DFT (PBEsol) run on ordered Ba0.8Ca0.2Te (R-3m, no. 166) finished: Debye temperature (elastic) = 184.4 K
DFT (PBEsol) run on CdAl4As4Se (R3m, no. 160) finished: Debye temperature (elastic) = 325.4 K
N12 run on ordered ZnSe0.25Te0.75 (Pmm2, no. 25) finished: Debye temperature (elastic) = 236.0 K
DFT (PBEsol) run on ordered Sr0.5Ca0.5AgNiSi2 (C222, no. 21) finished: Debye temperature (elastic) = 377.7 K
HSE06 hybrid DFT run on Ag2ZnBr4 (I-4) finished: Debye temperature (elastic) = 115.0 K
DFT (PBEsol) run on Ba2Au intermetallic (P-3m1, no. 164) finished: Debye temperature (elastic) = 97.26 K
rev-vdW-DF2 run on SrGe2Te3 (P-3m1, no. 164) finished: Debye temperature (elastic) = 246.2 K
EAM (force field) run on Ti3MoCuNi intermetallic (I4/mmm, no. 139) finished: Debye temperature (elastic) = 387.4 K